formula	symmetry	system	theory	remark	pair interaction energy E_int (negative values indicate attraction) [eV]
Si7Sb	R3m	close pair	r2SCAN	doubtful	0.248